Ge₂LaO₂₄Sr₇V₆ (R-3m)
functional: GGA-PBEsol
formation enthalpy: -2.7 eV per atom

O₃PbTc (Imma)
functional: HSE
formation enthalpy: -1.4 eV per atom

Mg₃O₅Ru (C2/m)
functional: r²SCAN
formation enthalpy: -2.3 eV per atom

HRu₃ (P6₃/mmc)
functional: r²SCAN
formation enthalpy: 0.1 eV per atom